Compound  Space group  System  Method  Band gap of the bands used, in HSE06 with spin-orbit coupling [eV]
Ag₃AuIn₂Ga₂Te₈  No. 81  temperature: 900, bands: hse06, carriers: holes, doping: 19  r²SCAN's bands fitted to HSE06's (with spin-orbit coupling)  0.69
Ge₂Si₂BrCl  No. 164  temperature: 300, bands: hse06, carriers: electrons, doping: 19  r²SCAN's bands fitted to HSE06's (with spin-orbit coupling)  1.23